formula & space group & theory & remark & formation energy per atom [eV/atom] \\
\hline
Sc$_3$Au$_2$Al$_2$Zn$_2$ & Cm & MACE-MPA-0 (machine-learned potential) & - & -0.6 \\
Sc$_6$RhAs$_2$ & P$\bar{6}$2m & optB86b-vdW & doubtful: it includes the strain energy of another functional's geometry & -0.9 \\
Y$_3$Cu$_2$Pd$_2$Ga$_4$ & Cm & r²SCAN & - & -0.7 \\
CaLa2O2 & I4/mmm & HSE06 & doubtful: it includes the strain energy of another functional's geometry & -2.3 \\